1. HfTiZn2 (P4/mmm), neutral Ti-on-Zn antisite, 32-atom cell, from the pure elements: PET-OMat-S (machine-learned potential) formation energy 0.64 eV
2. CdSn<sub>5</sub>Te<sub>6</sub> (C2/m, monoclinic), H<sub>i</sub> (q = 0), vs. pure elements, 36 atoms/cell: DFT-r2SCAN formation energy 1.10 eV
3. Si2CGe (Pmm2), neutral Ge vacancy (site 2 of 3), 48-atom cell, from the pure elements: DFT (LDA) (remark: doubtful: it includes the strain energy of another functional's geometry) formation energy -0.18 eV
4. FeCo<sub>2</sub> (P4/mmm, tetragonal), V<sub>Co</sub> (q = 0) (next to 8 Fe), in the iron-rich limit, using a cell of 24 atoms: DFT-r2SCAN formation energy 1.86 eV
5. Y<sub>3</sub>CuO (Cmcm, orthorhombic), Y<sub>Cu</sub> (q = 0), vs. pure elements, 30 atoms/cell: BEEF-vdW (remark: doubtful: it includes the strain energy of another functional's geometry) formation energy 2.34 eV
6. MoIr<sub>6</sub>Rh (P-6m2, hexagonal), V<sub>Ir</sub> (q = 0) (site 1 of 2), vs. pure elements, 24 atoms/cell: DFT-PBEsol formation energy 1.93 eV
7. ordered Mg<sub>0.25</sub>Zn<sub>0.75</sub>S<sub>0.5</sub>Te<sub>0.5</sub> (P3m1, trigonal), V<sub>Te</sub> (q = 0) (site 2 of 4), vs. pure elements, 48 atoms/cell: PET-OMat-S (machine-learned potential) formation energy 2.28 eV
8. ordered Sn<sub>0.5</sub>Ge<sub>2.5</sub>N<sub>4</sub> (I-4, tetragonal), V<sub>Ge</sub> (q = 0) (site 2 of 2), vs. pure elements, 28 atoms/cell: DFT-r2SCAN formation energy 7.25 eV
9. ordered Sc<sub>0.625</sub>In<sub>0.375</sub>N (Pmmm, orthorhombic), V<sub>N</sub> (q = 0) (site 3 of 4), vs. pure elements, 32 atoms/cell: MACE-MPA-0 (machine-learned potential) formation energy 2.36 eV
10. ordered Rb<sub>0.5</sub>Na<sub>0.5</sub>TaO<sub>3</sub> (P4/mmm, tetragonal), V<sub>O</sub> (q = 0) (2-fold site), vs. pure elements, 30 atoms/cell: DFT-r2SCAN formation energy 6.35 eV
11. InCoSb (F-43m, cubic), In<sub>i</sub> (q = 0), vs. pure elements, 24 atoms/cell: rev-vdW-DF2 (remark: doubtful: it includes the strain energy of another functional's geometry) formation energy 2.87 eV
12. ZrPtIn5 (P4/mmm), neutral In vacancy (11-fold site), 28-atom cell, from the pure elements: DFT-r2SCAN formation energy 0.20 eV